Crystal & Symmetry & Functional & Result \\
\hline
BiSb2 & Cm & r2SCAN+rVV10 & ρλ along the worst axis 353 ×10⁻¹⁶ Ω m² \\
ScTi2Ga4 & I4/mmm & r2SCAN meta-GGA & ρλ along the worst axis 20.7 ×10⁻¹⁶ Ω m² \\
orthorhombic La-Mn-Sn compound La$_{3}$Mn$_{4}$Sn$_{4}$ & Immm & r2SCAN meta-GGA & ρλ along the worst axis 57.5 ×10⁻¹⁶ Ω m² \\
orthorhombic Rh-Be-Zn compound Rh$_{5}$Be$_{6}$Zn & Immm & r2SCAN meta-GGA & ρλ along the worst axis 15.8 ×10⁻¹⁶ Ω m² \\
monoclinic Sc-Mn-Ir compound Sc$_{2}$Mn$_{3}$Ir & C2/m & r2SCAN meta-GGA & ρλ along the worst axis 17.6 ×10⁻¹⁶ Ω m²; degree of transport spin polarisation 15 % \\
rhombohedral Mg-Zn-Ga compound MgZn$_{6}$Ga$_{12}$ & R-3 & r2SCAN meta-GGA & ρλ along the worst axis 14.2 ×10⁻¹⁶ Ω m² \\
orthorhombic Cr-Co-Ni compound CrCo$_{2}$Ni$_{6}$ & Fmmm & r2SCAN meta-GGA & ρλ along the worst axis 11.7 ×10⁻¹⁶ Ω m²; degree of transport spin polarisation 20 % \\
tetragonal Mn-Ni-Ir compound MnNiIr$_{2}$ & I-4m2 & r2SCAN meta-GGA & ρλ along the worst axis 15.7 ×10⁻¹⁶ Ω m² \\